Computed values

- cerium-doped R3m InGaZnO4 with a dopant concentration of 3.1×10²¹ cm⁻³ (25% of the gallium sites), crystal with separate Ga and Zn layers, neutral dopants in a periodic supercell, undoped r2SCAN lattice parameters, without SOC: LAK on r2SCAN geometries (remark: not checked against measurements; dopant states pin the Fermi level, so the carrier count is an estimate) mean energy of the lowest minority-spin Ce f level in the conduction band (above the valence band edge) 4.29 eV, bottom of the lowest minority-spin Ce f level in the conduction band (above the valence band edge) 4.05 eV, top of the lowest minority-spin Ce f level in the conduction band (above the valence band edge) 4.42 eV, filling of the lowest minority-spin Ce f level in the conduction band 0.0 %, share on Ce of the lowest minority-spin Ce f level in the conduction band 62 %